Calculated properties

Within optB88-vdW//rev-vdW-DF2, P* on Al-terminated Al3Ta(110) (* = surface-bound atom) (remark: the same calculation in rev-vdW-DF2 missed its lab check) is found to have a formation energy ΔEf with respect to gaseous PH3 and H2 of -0.94 eV. Within r2SCAN+rVV10//rev-vdW-DF2, MoO2(HCl)N/β-Mo2N(001) (mixed Mo/N termination) (remark: the same calculation in rev-vdW-DF2 missed its lab check; some starts fell apart, so it may be short-lived) is found to have a formation energy with Mo(s), HCl(g), NH3(g), H2O(g) and H2(g) as reference species of -2.42 eV. Within r2SCAN+rVV10//rev-vdW-DF2, CH3C(CH2)CH2 adsorbed on Si-terminated tetragonal WSi2(112) (remark: the same calculation in rev-vdW-DF2 missed its lab check) is found to have a formation energy ΔEf with respect to gaseous CH4 and H2 of 2.57 eV. Within rev-vdW-DF2, Al(CH3)Cl/Ru(0001) (remark: this method missed its lab check; some starts fell apart, so it may be short-lived) is found to have a ΔE_form (ref. Al(s), CH4(g), HCl(g), H2(g)) of -2.35 eV. near-interfacial oxygen vacancy in the HfO2/Si(001) system (6.6 Å into the amorphous HfO2 from interface 2, the lower (001) face of Si against HfO2, at a site bonded to 3 Hf, Fermi level at the VBM of Si, against O2 molecules) was studied in HISS (remark: one site in one model; not checked against measurements), where its formation energy, charge state +1 equals 5.25 eV and its formation energy, charge state 0 equals 6.57 eV. Within HISS, O interstitial in amorphous In-Zn-O (In:Zn = 5:1) (at a site where it rests at charge 0 as a peroxide ion, with O bonded to In at 2.13 Å, In at 2.21 Å, and O bonded to In at 2.14 Å, In at 2.33 Å, In at 2.63 Å, Fermi level at the conduction band minimum, against ½O2) (remark: a learned potential made the glass; not checked against measurements, and a related check on crystals missed; a single hole may be bound too weakly; one site in one model) is found to have a formation energy of the defect in the -1 charge state of 0.65 eV. SiI2OC(CH3)(CHC(CH3)(O)) on CoSi(100), mixed Co/Si termination was studied in rev-vdW-DF2 (remark: this method missed its lab check; an adsorbate has partly split; some starts fell apart, so it may be short-lived), where its ΔEf (references: CH4(g), H2O(g), SiH4(g), HI(g), H2(g)) equals 0.10 eV. CNH(ads) on NiAl(110) with Al/Ni termination was studied in rev-vdW-DF2 (remark: this method missed its lab check), where its formation energy (gas-phase references: CH4, NH3, H2) equals 2.03 eV. NiF adsorbed on Ni/Si-terminated NiSi(111) was studied in r2SCAN+rVV10//rev-vdW-DF2 (remark: the same calculation in rev-vdW-DF2 missed its lab check; a bond is so stretched that an adsorbate may be little more than its pieces; some starts fell apart, so it may be short-lived), where its formation energy with Ni(s), HF(g) and H2(g) as reference states equals -1.38 eV. Within RPBE on r2SCAN geometries, W-site vacancy in a-W50Si20N30 (mean across local environments, one per site) (remark: not checked against measurements; a learned potential made the glass; sites were chosen for an easy hop of the host's atom) is found to have an E_f (vs. bulk W) of 1.11 eV. Within HISS, the N dopant at the O site of amorphous Ga-Zn-O with cation ratio Ga:Zn = 5:1 (O site with bonds to Ga (1.80, 1.83 Å) and Zn (2.03 Å) before defect formation, εF at the CBM, μ = ½E(N2) and ½E(O2)) (remark: a learned potential made the glass; not checked against measurements, and a related check on crystals missed; a single hole may be bound too weakly; one site in one model) is found to have a formation energy of the defect in the 0 charge state of 4.99 eV. Within r2SCAN+rVV10//rev-vdW-DF2, CH3CCH2 adsorbed on Al-terminated Al3Ti(110) (remark: the same calculation in rev-vdW-DF2 missed its lab check) is found to have a formation energy ΔEf with respect to gaseous CH4 and H2 of 3.17 eV. Within RPBE//rev-vdW-DF2, atomic H adsorbed on Mo(110) (remark: the same calculation in rev-vdW-DF2 missed its lab check) is found to have a formation energy referenced to gas-phase H2 of -0.58 eV. Within HISS, the F dopant at the O site of amorphous Ga-Zn-O with cation ratio Ga:Zn = 1:5 (n-type limit (EF at the CBM), ½F2 and ½O2 reservoirs, O site with pre-defect bonds to Zn of 1.93, 1.95, 1.95 and 2.02 Å) (remark: a learned potential made the glass; not checked against measurements; one site in one model) is found to have a formation energy of the defect in the +1 charge state of 0.31 eV. Within RPBE//rev-vdW-DF2, adsorbed Rh(cyclo-CH2CH2CHCHCH2CHCHCH) on the (211) facet of rhodium (remark: the same calculation in rev-vdW-DF2 missed its lab check) is found to have a formation energy with Rh(s), CH4(g) and H2(g) as reference states of 8.83 eV. near-interface oxygen vacancy in a-HfO2/a-InGaZnO4 (4.1 Å from interface 2 in a-InGaZnO4, coordinated by 1 Ga and 3 In, EF at the a-InGaZnO4 VBM, chemical potential referenced to O2 molecules) was studied in HISS (remark: one site in one model; not checked against measurements), where its formation energy, charge state +1 equals 0.93 eV and its formation energy, charge state 0 equals 4.12 eV. Within optB88-vdW//rev-vdW-DF2, CH2CHN(CH2)CH2 on the Si-terminated (111) surface of NiSi2 (remark: the same calculation in rev-vdW-DF2 missed its lab check) is found to have a formation energy (gas-phase references: CH4, NH3, H2) of 3.48 eV. CFC(O)O/Ir(111) was studied in rev-vdW-DF2 (remark: this method missed its lab check), where its formation energy referenced to gas-phase H2O, CH4, HF and H2 equals 3.68 eV. Within HSE06 (relaxed in HSE06), the O-site N dopant in amorphous InGaZnO (In/Ga/Zn = 2/2/1) (O site with bonds to Ga (1.83, 1.87 Å) and In (2.19 Å) before defect formation, εF at the CBM, μ = ½E(N2) and ½E(O2)) (remark: a learned potential made the glass; not checked against measurements, and a related check on crystals missed; one site in one model) is found to have a formation energy of the defect in the +1 charge state of 5.98 eV, a formation energy of the defect in the 0 charge state of 5.06 eV and a formation energy of the defect in the -1 charge state of 4.27 eV. Within RPBE//rev-vdW-DF2, adsorbed RuH(PF3)4 on the Ru/Si-terminated (110) surface of CsCl-type RuSi (remark: the same calculation in rev-vdW-DF2 missed its lab check; some starts fell apart, so it may be short-lived) is found to have a ΔE_form (ref. Ru(s), HF(g), PH3(g), H2(g)) of -4.73 eV. Within r2SCAN+rVV10, an O vacancy near the interface of amorphous HfO2 on monolayer MoS2 (3.1 Å into the amorphous HfO2 from interface 1, at a site bonded to 3 Hf, Fermi level at the VBM of monolayer MoS2, against O2 molecules) (remark: one site in one model; a lower structure may be missing; not checked against measurements) is found to have a formation energy, charge state +2 of 2.12 eV. O interstitial defect in amorphous In2O3 (at a site where it rests at charge 0 as a peroxide ion, with O bonded to In at 2.23 Å, In at 2.31 Å, In at 2.49 Å, and O bonded to In at 2.16 Å, In at 2.43 Å, Fermi level at the conduction band minimum, against ½O2) was studied in HSE06 (relaxed in HSE06) (remark: a learned potential made the glass; not checked against measurements, and a related check on crystals missed; one site in one model), where its formation energy of the defect in the 0 charge state equals 1.11 eV, its formation energy of the defect in the -1 charge state equals 0.96 eV and its formation energy of the defect in the -2 charge state equals 0.14 eV. Within HSE06 (relaxed in HSE06), F on O's site in amorphous InGaZnO4 (cooled at 3 K/ps) (at an O site originally bonded to Ga at 1.88 Å, Zn at 2.02 Å, Zn at 2.10 Å, In at 2.29 Å, Fermi level at the conduction band minimum, against ½F2 and ½O2) (remark: a learned potential made the glass; not checked against measurements; one site in one model) is found to have a formation energy of the defect in the +1 charge state of -0.86 eV. Hf(HI)(NH)I3(ads) on HfN(100) with Hf/N termination was studied in RPBE//rev-vdW-DF2 (remark: the same calculation in rev-vdW-DF2 missed its lab check; the program warned about an electronic state; some starts fell apart, so it may be short-lived), where its ΔE_form (ref. Hf(s), HI(g), NH3(g), H2(g)) equals -7.13 eV.